Relaxed structures from a DFT study of randomly placed Hf atoms on Ir sites in Ir (Fm-3m); 2.9 per 100 lattice sites

They can include metastable forms, forms that only their symmetry keeps from distorting, and reference structures, such as a clean host or a free molecule. Many lattices were held, and may come from another functional. Learned potentials proposed many of the starting structures, and made any amorphous part.

A periodic cell (6 Hf and 202 Ir atoms), relaxed in PBEsol with the lattice free:
208
Lattice="3.8455 -9.614 9.6124 3.8448 -7.6946 -11.5379 13.4533 5.7673 0.0013" pbc="T T T"
Ir 5.77 -7.668 -9.611
Ir 7.673 -5.754 -9.566
Ir 11.559 -5.753 -9.614
Ir 9.621 -3.836 -9.608
Ir 13.437 -3.824 -9.613
Ir 17.308 -3.839 -9.59
Ir 15.378 -1.935 -9.61
Ir 5.743 -9.62 -7.666
Ir 9.626 -9.62 -7.668
Ir 3.824 -7.694 -7.67
Ir 7.694 -7.684 -7.68
Ir 11.553 -7.695 -7.666
Ir 5.79 -5.766 -7.705
Ir 9.62 -5.768 -7.688
Ir 13.441 -5.774 -7.673
Ir 17.314 -5.787 -7.672
Ir 15.378 -3.858 -7.692
Ir 7.696 -3.819 -7.67
Ir 11.537 -3.842 -7.692
Ir 13.457 -1.924 -7.688
Ir 15.368 -0.003 -7.682
Ir 9.608 -11.542 -5.768
Ir 7.691 -9.614 -5.777
Ir 5.765 -7.702 -5.77
Ir 9.608 -7.697 -5.765
Ir 13.456 -7.693 -5.765
Ir 17.299 -7.693 -5.77
Ir 3.863 -5.79 -5.808
Ir 15.376 -5.773 -5.77
Ir 9.618 -3.851 -5.772
Ir 13.452 -3.852 -5.772
Ir 5.763 -3.847 -5.772
Ir 7.714 -1.941 -5.816
Ir 11.534 -1.925 -5.771
Ir 15.373 -1.919 -5.759
Ir 13.433 0.001 -5.782
Ir 5.788 -11.549 -5.745
Ir 11.559 -9.615 -5.746
Ir 7.686 -5.753 -5.748
Ir 11.511 -5.775 -5.746
Ir 17.276 -3.852 -5.74
Ir 7.687 -11.534 -3.852
Ir 7.69 -7.702 -3.852
Ir 5.763 -5.771 -3.852
Ir 3.871 -3.855 -3.881
Ir 5.811 -1.911 -3.875
Ir 9.611 -1.929 -3.851
Ir 13.438 -1.95 -3.852
Ir 7.711 -0.013 -3.902
Hf 15.368 -0.007 -3.853
Ir 13.429 1.935 -3.851
Ir 9.616 -13.456 -3.847
Ir 11.515 -11.517 -3.841
Ir 15.381 -11.539 -3.847
Ir 5.786 -9.642 -3.846
Ir 9.615 -9.62 -3.849
Ir 13.456 -9.619 -3.843
Ir 17.299 -9.613 -3.841
Ir 3.865 -7.705 -3.836
Ir 11.534 -7.698 -3.837
Ir 15.374 -7.696 -3.85
Ir 19.216 -7.699 -3.839
Ir 9.617 -5.775 -3.845
Ir 13.456 -5.774 -3.849
Ir 17.295 -5.777 -3.843
Ir 7.689 -3.852 -3.848
Ir 11.51 -3.873 -3.845
Ir 15.376 -3.843 -3.848
Ir 11.537 -0.01 -3.845
Hf 3.848 -1.99 -1.966
Ir 7.699 -17.299 -1.922
Ir 9.578 -15.347 -1.925
Ir 11.536 -13.459 -1.924
Ir 7.668 -13.422 -1.922
Ir 15.402 -13.409 -1.914
Ir 5.763 -11.54 -1.92
Ir 9.61 -11.539 -1.923
Ir 13.453 -11.539 -1.924
Ir 17.307 -11.532 -1.924
Ir 7.693 -9.617 -1.922
Ir 11.531 -9.612 -1.916
Ir 15.376 -9.612 -1.927
Ir 19.22 -9.613 -1.916
Ir 5.773 -7.698 -1.926
Ir 9.61 -7.697 -1.923
Ir 13.453 -7.692 -1.923
Ir 17.294 -7.695 -1.919
Ir 3.858 -5.789 -1.934
Ir 7.71 -5.805 -1.927
Ir 11.535 -5.778 -1.922
Ir 15.375 -5.77 -1.925
Ir 1.901 -3.854 -1.909
Ir 5.793 -3.872 -1.921
Ir 9.606 -3.853 -1.922
Ir 13.459 -3.859 -1.926
Ir 17.301 -3.85 -1.923
Ir 11.548 -1.974 -1.942
Ir 7.701 -1.915 -1.945
Ir 15.366 -1.941 -1.907
Ir 5.771 -0.019 -1.943
Ir 9.625 -0.024 -1.928
Ir 13.408 -0.033 -1.909
Ir 11.521 1.92 -1.921
Ir 13.437 3.845 -1.944
Ir 7.67 -15.36 0.004
Ir 9.607 -13.449 0.002
Ir 7.689 -11.53 0.002
Ir 11.534 -11.539 -0.002
Ir 15.361 -11.489 0.018
Ir 5.766 -9.614 -0.008
Ir 9.615 -9.62 -0.001
Ir 13.451 -9.612 0
Ir 17.306 -9.614 0.002
Ir 3.848 -7.69 -0.007
Ir 7.697 -7.705 -0.004
Ir 11.535 -7.695 -0.003
Ir 15.373 -7.69 -0.008
Ir 19.217 -7.69 0.01
Ir 5.789 -5.777 0.02
Ir 9.621 -5.772 -0.005
Ir 13.457 -5.773 0
Ir 17.3 -5.774 -0.007
Ir 3.839 -3.895 -0.004
Ir 7.705 -3.874 0.001
Ir 11.529 -3.853 -0.003
Ir 15.378 -3.874 0.013
Ir 1.881 -1.905 0.015
Ir 5.813 -1.933 0.003
Ir 9.593 -1.932 0
Ir 13.451 -1.942 -0.001
Ir 7.675 -0.011 0.019
Ir 11.501 -0.028 0.011
Ir 15.366 -0.012 -0.007
Hf 3.853 0.139 0.002
Ir 9.609 1.927 0
Ir 13.439 1.893 -0.015
Ir 5.791 1.977 0.04
Ir 11.547 3.868 -0.018
Ir 7.689 -13.46 1.923
Ir 5.765 -11.509 1.901
Ir 9.605 -11.537 1.924
Ir 13.459 -11.534 1.923
Ir 7.694 -9.613 1.919
Ir 11.531 -9.606 1.919
Ir 15.353 -9.608 1.9
Ir 5.768 -7.697 1.921
Ir 9.617 -7.689 1.919
Ir 13.451 -7.686 1.92
Ir 17.295 -7.693 1.918
Ir 3.836 -5.788 1.939
Ir 7.711 -5.799 1.914
Ir 11.537 -5.771 1.92
Ir 15.379 -5.769 1.917
Ir 1.887 -3.867 1.915
Ir 5.787 -3.869 1.924
Ir 13.453 -3.851 1.923
Ir 9.617 -3.848 1.921
Ir 17.296 -3.842 1.916
Ir 15.391 -1.953 1.918
Ir 11.53 -1.924 1.923
Ir 5.797 0.004 1.937
Ir 9.588 -0.023 1.927
Ir 13.444 -0.047 1.922
Hf 11.526 1.922 1.933
Hf 3.842 -1.991 1.966
Ir 7.674 -1.969 1.964
Ir 5.767 -13.446 3.821
Ir 7.691 -11.532 3.846
Ir 5.767 -9.62 3.843
Ir 9.614 -9.609 3.839
Ir 13.467 -9.607 3.839
Ir 3.849 -7.689 3.842
Ir 7.671 -7.677 3.807
Ir 11.536 -7.686 3.848
Ir 15.392 -7.692 3.815
Ir 5.761 -5.77 3.848
Ir 9.618 -5.765 3.839
Ir 13.453 -5.768 3.843
Ir 17.279 -5.772 3.815
Ir 11.533 -3.824 3.825
Ir 15.371 -3.849 3.845
Ir 13.452 -1.923 3.846
Ir 3.836 -3.87 3.867
Ir 7.692 -3.856 3.853
Ir 9.606 -1.927 3.852
Ir 11.529 -0.017 3.869
Ir 15.374 -0.01 3.853
Ir 5.745 -11.55 5.746
Ir 9.597 -7.685 5.741
Ir 13.477 -7.689 5.75
Ir 7.689 -5.741 5.74
Ir 17.285 -3.841 5.736
Ir 7.69 -9.604 5.754
Ir 5.776 -7.693 5.766
Ir 3.851 -5.798 5.795
Ir 11.537 -5.754 5.752
Ir 15.361 -5.74 5.772
Ir 9.615 -3.849 5.77
Ir 13.455 -3.847 5.766
Ir 11.535 -1.947 5.789
Ir 15.368 -1.917 5.763
Ir 5.745 -9.606 7.681
Ir 3.829 -7.665 7.696
Ir 7.705 -7.682 7.666
Hf 11.535 -7.688 7.684
Ir 9.594 -5.747 7.685
Ir 13.469 -5.745 7.689
Ir 15.403 -3.796 7.673

A periodic cell (6 Hf and 202 Ir atoms), relaxed in PBEsol with the lattice free:
208
Lattice="3.843 -7.6925 -11.5407 -11.5378 3.847 -7.6973 7.6897 11.5392 -3.8461" pbc="T T T"
Ir -1.95 3.869 -21.159
Ir -0.007 5.774 -21.154
Ir -5.799 -1.901 -19.237
Ir -3.85 0.002 -19.231
Ir -1.948 1.931 -19.216
Ir -3.854 3.845 -19.235
Ir -0.007 3.844 -19.239
Ir -1.929 5.767 -19.242
Ir 1.893 5.787 -19.193
Ir -0.012 7.697 -19.235
Ir -5.78 -3.845 -17.314
Ir -7.703 -1.926 -17.314
Ir -3.855 -1.922 -17.305
Ir -5.777 0.003 -17.312
Ir -1.95 -0.003 -17.278
Ir 1.921 0.003 -17.311
Ir -3.848 1.922 -17.315
Ir -0.009 1.923 -17.317
Ir 3.849 1.922 -17.307
Ir 1.917 3.841 -17.31
Ir 5.76 3.846 -17.308
Ir -1.927 3.85 -17.316
Ir -3.858 5.767 -17.322
Ir -0.011 5.768 -17.318
Ir 3.847 5.774 -17.31
Ir -1.956 7.695 -17.339
Ir 1.916 7.691 -17.311
Ir -0.017 9.617 -17.324
Ir 1.91 9.598 -15.466
Ir -3.849 -3.862 -15.403
Ir -0.006 -3.841 -15.373
Ir -5.776 -1.924 -15.394
Ir -1.926 -1.9 -15.363
Ir 1.926 -1.923 -15.388
Ir -7.72 0.001 -15.423
Ir -3.853 0.001 -15.389
Ir 0.025 0.004 -15.413
Ir 3.846 -0.002 -15.385
Ir -5.772 1.923 -15.403
Ir -1.927 1.925 -15.391
Ir 1.922 1.929 -15.388
Ir 5.767 1.926 -15.384
Ir -0.003 3.841 -15.389
Ir 3.845 3.845 -15.388
Ir 7.694 3.843 -15.385
Ir -3.859 3.87 -15.424
Ir -1.926 5.751 -15.417
Ir 1.919 5.751 -15.409
Ir 5.77 5.767 -15.388
Ir -3.85 7.695 -15.398
Ir -0.045 7.669 -15.408
Ir 3.85 7.704 -15.401
Ir -1.929 9.618 -15.387
Ir -1.907 -3.847 -13.49
Ir 1.927 -3.84 -13.461
Ir -3.848 -1.936 -13.483
Ir 0.006 -1.924 -13.465
Ir -9.613 0.001 -13.47
Ir -5.786 0.027 -13.513
Ir -1.905 -0.004 -13.484
Ir 1.92 0.002 -13.467
Ir 5.77 0.002 -13.462
Ir -7.676 1.91 -13.476
Ir -3.85 1.941 -13.486
Ir 0.004 1.929 -13.466
Ir 3.846 1.925 -13.468
Ir 7.683 1.923 -13.455
Ir -5.774 3.849 -13.474
Ir -1.949 3.815 -13.499
Ir 5.792 3.824 -13.464
Ir 9.607 3.848 -13.461
Ir 1.926 3.856 -13.469
Ir -3.849 5.767 -13.472
Ir -0.019 5.753 -13.471
Ir 3.866 5.758 -13.474
Ir 7.684 5.767 -13.466
Ir -5.792 7.688 -13.487
Ir -1.924 7.672 -13.473
Hf 1.918 7.691 -13.463
Ir 5.754 7.686 -13.469
Ir -3.879 9.612 -13.491
Ir -0.005 9.638 -13.515
Ir -1.948 11.585 -13.497
Ir -0.024 -5.77 -13.44
Ir 3.848 -1.899 -13.443
Ir -7.69 0.002 -11.558
Hf -3.841 0.001 -11.555
Ir -1.889 1.941 -11.566
Ir -9.628 1.953 -11.589
Ir 3.851 3.847 -11.55
Ir -7.715 3.871 -11.55
Ir -5.794 5.77 -11.569
Ir -1.932 5.754 -11.563
Hf -1.936 9.682 -11.607
Ir 3.84 -7.69 -11.54
Ir 1.917 -5.769 -11.544
Ir 0.021 -3.866 -11.538
Ir 3.847 -3.846 -11.542
Ir -1.908 -1.94 -11.544
Ir 1.921 -1.922 -11.545
Ir 5.767 -1.921 -11.537
Ir -0.003 0.005 -11.545
Ir 3.846 -0.004 -11.548
Ir -5.784 1.929 -11.536
Ir 1.926 1.924 -11.543
Ir 5.761 1.925 -11.543
Ir -3.853 3.841 -11.548
Ir 7.69 3.846 -11.536
Ir 0.027 3.866 -11.54
Ir 1.941 5.724 -11.526
Ir 5.77 5.764 -11.545
Ir 9.599 5.774 -11.548
Ir -3.862 7.691 -11.549
Ir -0.006 7.68 -11.521
Ir 3.857 7.671 -11.508
Ir 7.678 7.698 -11.546
Ir -5.758 9.616 -11.535
Ir 1.901 9.643 -11.535
Ir -0.011 11.549 -11.521
Ir -3.876 11.569 -11.542
Ir -1.924 13.457 -11.536
Ir 1.925 -3.849 -9.619
Ir -3.813 -1.924 -9.595
Ir 0 -1.948 -9.647
Ir 3.84 -1.917 -9.621
Ir -5.794 -0.039 -9.628
Ir -1.888 0.017 -9.605
Ir 1.921 -0.002 -9.622
Ir 5.759 0.001 -9.621
Ir -7.714 1.934 -9.648
Ir -0.003 1.925 -9.61
Ir 3.868 1.915 -9.645
Ir -3.834 1.955 -9.646
Ir -9.62 3.849 -9.615
Ir -5.796 3.836 -9.631
Ir 1.957 3.798 -9.594
Ir 5.767 3.844 -9.625
Ir -1.921 3.863 -9.62
Ir -3.876 5.744 -9.615
Ir -7.672 5.776 -9.593
Ir 0.032 5.767 -9.628
Ir 3.847 5.766 -9.615
Ir 7.687 5.771 -9.62
Hf -1.932 7.625 -9.554
Ir -5.762 7.691 -9.619
Ir 1.918 7.701 -9.626
Ir 5.79 7.7 -9.597
Ir -7.689 9.616 -9.616
Ir -3.868 9.622 -9.613
Ir 0.011 9.62 -9.595
Ir 3.814 9.595 -9.616
Ir -1.929 11.545 -9.598
Ir 1.94 11.557 -9.573
Ir -0.02 13.472 -9.59
Ir -1.898 -1.942 -7.695
Ir 1.921 -1.924 -7.703
Ir -3.831 -0.017 -7.707
Ir 0.02 -0.014 -7.688
Ir 3.849 -0.003 -7.699
Hf -5.767 1.923 -7.69
Ir -1.946 1.932 -7.701
Ir 1.943 1.92 -7.708
Ir 5.762 1.925 -7.699
Ir 3.851 3.847 -7.69
Ir -7.715 3.859 -7.689
Ir -3.829 3.879 -7.668
Ir 0.002 3.855 -7.706
Ir -5.78 5.763 -7.695
Ir -1.897 5.77 -7.659
Ir 1.924 5.764 -7.693
Ir 5.744 5.766 -7.72
Ir -3.875 7.695 -7.674
Ir 0.018 7.683 -7.665
Ir 3.846 7.688 -7.694
Ir 7.68 7.698 -7.702
Ir -1.925 9.639 -7.682
Ir 5.767 9.621 -7.69
Ir -0.005 11.538 -7.688
Ir 3.854 11.539 -7.682
Ir 1.937 9.588 -7.649
Ir 0.005 -1.914 -5.77
Ir -1.939 -0.019 -5.772
Ir 1.931 -0.012 -5.782
Hf 0.005 1.924 -5.765
Ir 3.832 1.925 -5.778
Ir -5.766 3.868 -5.753
Ir 1.937 3.867 -5.769
Ir -3.87 5.791 -5.77
Ir 0.01 5.757 -5.756
Ir 3.874 5.791 -5.765
Ir 5.765 7.691 -5.767
Ir 3.85 9.621 -5.768
Ir 5.77 11.541 -5.768
Ir -3.82 1.922 -5.749
Ir -1.938 3.835 -5.727
Ir 1.951 7.689 -5.741
Ir 7.684 9.605 -5.75
Ir -5.763 1.918 -3.854
Ir -0.006 -0.007 -3.83
Ir -1.912 1.925 -3.803
Ir 1.943 1.924 -3.829
Ir 0.012 3.861 -3.821
Ir 3.847 3.852 -3.844
Ir 1.93 5.771 -3.842
Ir 3.848 7.694 -3.842
Ir 5.742 9.642 -3.843
Ir -0.002 1.926 -1.928
Ir 1.927 3.849 -1.915

A periodic cell (6 Hf and 202 Ir atoms), relaxed in PBEsol with the lattice free:
208
Lattice="-0.0003 11.5329 -7.689 -0.0001 -7.6899 -11.5352 -15.3935 0.0002 -0.0003" pbc="T T T"
Ir -11.579 1.892 -17.303
Ir -7.666 1.948 -17.303
Ir -3.838 1.878 -17.303
Ir -0.013 1.93 -17.298
Ir -13.481 3.832 -17.308
Ir -9.64 3.825 -17.304
Ir -5.748 3.826 -17.308
Hf -1.926 3.843 -17.307
Ir -13.486 -1.929 -15.361
Ir -9.61 -1.923 -15.365
Ir -11.547 0.005 -15.361
Ir -7.695 -0.003 -15.377
Ir -3.845 -0.005 -15.378
Ir -0.002 -0.006 -15.383
Ir -13.474 1.927 -15.377
Ir -9.621 1.902 -15.404
Ir -5.769 1.923 -15.377
Ir -1.926 1.906 -15.363
Ir -15.387 3.846 -15.363
Ir -11.552 3.844 -15.381
Ir -7.693 3.829 -15.364
Ir -3.857 3.843 -15.363
Ir -13.51 5.749 -15.399
Ir -9.656 5.752 -15.357
Ir -5.717 5.76 -15.385
Ir -1.903 5.762 -15.361
Ir -5.766 -3.851 -13.46
Ir -13.479 -3.849 -13.462
Ir -9.624 -3.847 -13.461
Ir -1.922 -3.824 -13.489
Ir -11.545 -1.923 -13.457
Ir -7.67 -1.896 -13.452
Ir -3.854 -1.925 -13.45
Ir -13.475 0.003 -13.47
Ir -9.626 0.002 -13.459
Ir -5.758 0.006 -13.465
Ir -3.841 1.921 -13.465
Ir -0.001 1.913 -13.464
Ir -9.622 3.825 -13.468
Ir -1.92 3.838 -13.459
Ir -15.392 5.767 -13.451
Ir -7.679 5.764 -13.475
Ir -0.016 -1.923 -13.434
Ir -1.925 -0.018 -13.443
Ir -11.55 1.939 -13.443
Ir -7.699 1.893 -13.443
Ir -13.46 3.835 -13.432
Ir -5.789 3.839 -13.434
Ir -11.593 5.77 -13.447
Ir -3.824 5.768 -13.428
Ir -5.762 7.665 -13.441
Ir -9.636 -5.784 -11.567
Ir -5.754 -5.781 -11.574
Ir -7.698 -3.831 -11.55
Ir -13.494 -1.921 -11.565
Ir -9.646 -1.924 -11.556
Ir -5.751 -1.922 -11.557
Ir -1.899 -1.918 -11.56
Ir -9.619 1.946 -11.55
Ir -13.471 -5.765 -11.532
Ir -1.926 -5.744 -11.548
Ir 0.001 -3.854 -11.535
Ir -11.552 -3.847 -11.544
Ir -3.84 -3.849 -11.539
Ir -15.392 0.009 -11.533
Ir -11.55 0.008 -11.539
Ir -7.696 0.006 -11.533
Ir -3.846 0.008 -11.534
Ir -13.497 1.897 -11.531
Ir -5.746 1.915 -11.55
Ir -1.924 1.921 -11.532
Ir -11.568 3.826 -11.534
Ir -7.681 3.824 -11.537
Ir -3.843 3.839 -11.538
Ir -0.001 3.837 -11.536
Ir -5.779 5.746 -11.512
Ir -13.462 5.769 -11.533
Hf -9.624 5.767 -11.532
Ir -1.925 5.767 -11.537
Ir -15.388 7.687 -11.53
Ir -11.576 7.703 -11.524
Ir -7.672 7.705 -11.527
Ir -3.846 7.688 -11.529
Ir -7.69 -1.937 -9.661
Ir -15.379 -5.752 -9.617
Ir -11.547 -5.769 -9.611
Hf -7.696 -5.772 -9.616
Ir -3.87 -5.758 -9.614
Ir -13.45 -3.822 -9.617
Ir -9.65 -3.844 -9.646
Ir -5.761 -3.816 -9.642
Ir -1.923 -3.846 -9.617
Ir -11.583 -1.902 -9.628
Ir -3.811 -1.905 -9.63
Ir -0.002 -1.928 -9.612
Ir -13.477 -0.006 -9.611
Ir -9.617 0.011 -9.628
Ir -5.769 0.013 -9.622
Ir -1.923 -0.003 -9.61
Ir -11.549 1.899 -9.637
Ir -7.697 1.924 -9.607
Ir -3.841 1.919 -9.613
Ir -0.003 1.919 -9.612
Ir -13.475 3.849 -9.612
Ir -9.621 3.824 -9.601
Ir -5.766 3.84 -9.613
Ir -1.925 3.845 -9.614
Ir -11.561 5.761 -9.584
Ir -7.657 5.756 -9.612
Ir -3.846 5.76 -9.606
Ir -0.019 5.763 -9.64
Ir -13.479 7.686 -9.602
Ir -9.624 7.697 -9.598
Ir -5.762 7.687 -9.61
Ir -1.925 7.663 -9.624
Ir -11.545 9.631 -9.636
Ir -7.697 9.587 -9.634
Ir -3.847 9.614 -9.61
Ir -0.003 9.61 -9.607
Ir -11.564 -3.857 -7.691
Ir -3.828 -3.851 -7.69
Ir -0.005 -3.84 -7.69
Ir -13.466 -1.92 -7.684
Hf -9.599 -1.919 -7.69
Hf -5.793 -1.918 -7.681
Ir -1.927 -1.922 -7.683
Ir -11.565 0.016 -7.69
Ir -7.69 0.048 -7.691
Ir -3.833 0.011 -7.686
Ir -0.001 0.001 -7.691
Ir -13.493 1.944 -7.694
Ir -9.648 1.911 -7.665
Ir -5.744 1.941 -7.694
Ir -1.905 1.943 -7.694
Ir -11.546 3.82 -7.703
Ir -7.695 3.835 -7.684
Ir -3.845 3.836 -7.688
Ir -0.004 3.837 -7.689
Ir -13.513 5.757 -7.682
Ir -9.607 5.765 -7.711
Ir -5.75 5.763 -7.667
Ir -1.922 5.763 -7.686
Ir -11.544 7.704 -7.709
Ir -7.697 7.686 -7.695
Ir -3.843 7.688 -7.693
Ir -0.003 7.692 -7.687
Ir -13.476 9.604 -7.697
Ir -9.623 9.626 -7.667
Ir -5.77 9.603 -7.694
Ir -1.926 9.593 -7.713
Ir -11.558 11.53 -7.689
Ir -7.693 -3.881 -7.648
Ir -13.478 -3.841 -5.768
Ir -9.629 -3.84 -5.765
Ir -11.568 -1.923 -5.755
Ir -3.83 -1.916 -5.754
Ir 0 -1.917 -5.769
Ir -13.475 0.009 -5.772
Ir -5.769 0.021 -5.75
Ir -1.922 0.008 -5.77
Ir -11.556 1.926 -5.758
Ir -7.67 1.908 -5.759
Ir -3.843 1.928 -5.762
Ir -0.026 1.904 -5.756
Ir -13.488 3.829 -5.765
Ir -9.602 3.831 -5.765
Ir -5.771 3.843 -5.761
Ir -1.921 3.848 -5.765
Ir -15.385 5.777 -5.777
Hf -11.543 5.764 -5.773
Ir -7.702 5.764 -5.771
Ir -3.848 5.77 -5.772
Ir -13.46 7.679 -5.765
Ir -9.604 7.707 -5.768
Ir -5.797 7.67 -5.766
Ir -1.923 7.696 -5.765
Ir -1.921 -3.818 -5.742
Ir -7.694 -1.903 -5.7
Ir -9.624 0.024 -5.748
Ir -3.845 3.857 -3.852
Ir 0 3.851 -3.854
Ir -1.92 5.768 -3.851
Ir -13.52 -1.901 -3.83
Ir -9.65 -1.926 -3.833
Ir -5.719 -1.904 -3.83
Ir -1.9 -1.924 -3.822
Ir -11.554 -0.002 -3.846
Ir -7.695 -0.003 -3.836
Ir -3.842 0.001 -3.843
Ir -0.003 0.005 -3.84
Ir -13.469 1.925 -3.846
Ir -9.62 1.944 -3.823
Ir -5.771 1.947 -3.822
Ir -1.927 1.917 -3.841
Ir -11.552 3.834 -3.832
Ir -7.697 3.852 -3.838
Ir -5.769 5.768 -3.848
Ir -13.457 0.002 -1.939
Ir -9.62 -0.002 -1.92
Ir -5.793 0.006 -1.942
Ir -1.92 0.001 -1.913
Ir -11.574 1.902 -1.924
Ir -7.702 1.927 -1.919
Ir -3.817 1.926 -1.949
Ir -0.001 1.928 -1.928
Ir -15.38 0.005 -0.019
Ir -7.691 -0.013 -0.02
Ir -3.857 -0.001 -0.023
